Simulation summary

Compound	Symmetry	System	Functional	Remark	Thermodynamically stable defect charge state at the core, midgap Fermi level [e]	Thermodynamically stable defect charge state in bulk, midgap Fermi level [e]	(0/-1) transition level above the bulk valence band maximum for the defect in bulk material [eV]
silicon (Si)	#227	substitutional Cr on the Si site at the Lomer dislocation core, Burgers vector 1/2⟨110⟩, line along ⟨110⟩, glide plane (001), core structure: 5/7 ring, one defect per 15.4 Å of line	HSE06 on r²SCAN geometries	not checked against measurements; the crystal between the cell's cores is strongly sheared	-1	0.00	0.88